DFT results

| compound | symmetry | case | theory | substitution energy [eV] |
|---|---|---|---|---|
| Na2InRhO4 | P2/m | Mg substituting for Na (site 1 of 2), 1 in 8 | PBEsol | -0.09 |
| NbMn4In | F-43m, No. 216 | Pb incorporated on the In sublattice, 1 out of 4 | PET-OMat-S (machine-learned potential) | 1.19 |